Computed values

KTcCl3 [Cc]
functional: r2SCAN+rVV10
calculated largest energy gap near the Fermi level: 2.143 eV
calculated gap between the highest occupied and lowest unoccupied levels: 2.143 eV

Ti$_3$VFe$_4$ [P4/mmm]
functional: PBEsol+DMFT
highest long-lived on-site d-electron moment in the paramagnetic (PM) phase: 0.530 μB
largest equal-time local magnetic moment of any d shell: 1.905 μB

Mg$_5$Pt$_6$Al [Immm], point defect Ni$_{Pt}$ (13-fold site), on 1 of 12 sublattice sites
functional: GGA-PBEsol
D(E) averaged from about 0.4 eV below to about 0.4 eV above E$_F$: 0.242 states/eV per atom

Sr$_2$Pb [Pnma], (110) face, 9.1 Å slab
functional: r²SCAN
remark: doubtful: it includes the strain energy of another functional's geometry
γ$_{surf}$: 0.62 J/m²

ZnSiO$_3$ [Pnc2], (010) face, 7.2 Å slab
functional: HSE
calculated minimum direct energy gap: 4.566 eV

CdHg3S2Te2 [R3m], (11-20) surface, 10.9 Å film
functional: LDA
E$_{vac}$ − E$_{CBM}$: 4.84 eV

Pt4CuGa [C2/m], (100) surface, 11.0 Å film
functional: vdW-DF2
E$_{vac}$ − E$_F$: 5.52 eV

La8PtAs3Te4 [R-3m]
functional: optB88-vdW
D(E) averaged from about 0.4 eV below to about 0.4 eV above E$_F$: 0.580 states/eV per atom